Simulation summary

formula  symmetry  case  method  energy relative to the unstrained cell [meV/atom]  uniaxial stress, positive in tension [GPa]
Sr2Ge  Fm-3m  -1.5% uniaxial deformation along [111]  PBEsol  0.904  -0.535